According to DFT (PBE), a 2D sheet of WTaS2Se2 has a density of states within about 0.2 eV of the Fermi level of 0.535 states/eV per atom. According to vdW-DF-cx, Ag2Cu3NiIn2 in R3m, no. 160 (at 3 GPa) has a volume of 14.9 Å³ per atom. At the DFT (PBEsol) level, BaSrTi2O6 in Fm-3m (on the lattice of BaSrZr2O6) shows a mean distance to the nearest neighbour of 2.251 Å and a mean distance from the Ti site to its 6 nearest neighbours of 2.079 Å. According to DFT (PBE), Sn2HgSeTe2 in P-3m1, no. 164 ((0001) in-plane biaxial strain of -1%) has a strain normal to the (0001) plane of 1.369 %. At the DFT (PBE) level, Sr2HfRuO6 in P4/mmm, no. 123 ((110) in-plane biaxial strain of -1.5%) shows a strain normal to the (110) plane of 0.712 %. At the MACE-MPA-0 (machine-learned potential) level, Hg4SSe2Te in P3m1, no. 156 shows a shear modulus (Hill average) of 13.25 GPa, a Young's modulus (Hill average) of 35.74 GPa, an elastic constant C11 of 58.52 GPa, an elastic constant C12 of 33.99 GPa, an elastic constant C13 of 25.93 GPa and an elastic constant C33 of 65.28 GPa. According to DFT-LDA, Y2CoGa8 in P4/mmm (+0.8% biaxial strain in the (110) plane) has a strain normal to the (110) plane of -0.478 %. According to PBE+U, RuFeCd2O6 in Cmcm, no. 63 has a volume of 17.6 Å³ per atom. At the MACE-MPA-0 (machine-learned potential) level, ZrTiSi2 in Pmn2_1, no. 31 ((001) in-plane biaxial strain of +1%) shows an energy relative to the unstrained cell of 3.230 meV/atom and a mean in-plane stress, positive in tension of 3.140 GPa. At the WC level, CuS in P42/mmc (+1.6% uniaxial strain along [100], other dimensions held) shows a density of states within about 0.2 eV of the Fermi level of 0.381 states/eV per atom and a mean Fermi velocity of 6.381 10⁵ m/s. At the HSE06 hybrid DFT level, MgCdB4H16 in Cmm2, no. 35 shows a theoretical band gap of 5.80 eV. At the PET-OMat-S (machine-learned potential) level, Fe6PtGa in P4/mmm shows an elastic constant C44 of 94.31 GPa. At the PBE+U level, Mn5AgF12 in Cmmm, no. 65 shows a lattice constant a of 7.030 Å, a lattice constant b of 7.072 Å and a lattice constant c of 10.11 Å. At the DFT (PBE) level, Sr2HfPbO6 in P4/mmm, no. 123 shows a theoretical band gap of 0.59 eV. At the MACE-MPA-0 (machine-learned potential) level, InAlO3 in R-3, no. 148 shows a bulk modulus of 186 GPa. At the HSE03 level, ScInN2 in R-3m, no. 166 (-2.25% [0001] uniaxial strain) shows a theoretical smallest direct gap of 3.613 eV. According to LAK, rutile-type nickel fluoride ((001) in-plane biaxial strain of -1.2%) has a largest spin moment on one atom of 1.757 μB. In experiments on unstrained NiF2 (rutile, P42/mnm), the ordered moment is 2 μB (for Ni). According to DFT (PBEsol), PbCl2 in Fm-3m (+3% uniaxial strain along [110]) has a density of 5.523 g/cm³, a mean distance to the nearest neighbour of 2.976 Å, a shortest distance from Pb to its first shell of neighbours of 2.976 Å, a longest distance from Pb to its first shell of neighbours of 3.038 Å and a mean transverse strain of -1.115 %. Experiment gives unstrained PbCl2 (Pnma) a density of 5.81 g/cm³. At the DFT (PBE) level, ZnFeO2 in Pmmm, no. 47 (fixed CdFeO2 cell) shows a density of states within about 0.4 eV of the Fermi level of 0.665 states/eV per atom and a largest spin moment on one atom of 3.560 μB. According to LDA (VWN), cobalt aluminide (CoAl) in R-3m, no. 166 ((0001) in-plane biaxial strain of -2%) has a net magnetic moment of 0.00 μB per atom. At the MACE-MPA-0 (machine-learned potential) level, ScCrH2 in Pmmm (-1% uniaxial strain along [001]) shows a lowest optical phonon at the zone centre (negative if imaginary) of 138.6 cm⁻¹. At the DFT (PBE) level, YLuO3 in P3m1, no. 156 ((0001) in-plane biaxial strain of +3.6%) shows a lattice constant a of 3.748 Å, a lattice constant c of 5.607 Å, a density of 7.593 g/cm³, a longest distance from O to its first shell of neighbours of 2.600 Å and a strain normal to the (0001) plane of -3.882 %. At the DFT (PBEsol) level, Hg4SnSe5 in I4/mmm, no. 139 shows a formation energy of -0.19 eV per atom. According to DFT (PBE), BaCaNb2O6 in P4/mmm, no. 123 (fixed SrCaNb2O6 cell) has a density of states within about 0.2 eV of the Fermi level of 0.233 states/eV per atom.